{"formula": "NaLiNi₂O₄", "sg": "P1̄", "xc": "LDA+U+SOC", "remark": "doubtful: it includes the strain energy of another functional's geometry", "NaNiO₂–LiNiO₂ mixing energy (P21/c endmembers as reference) [meV per atom]": 21.34}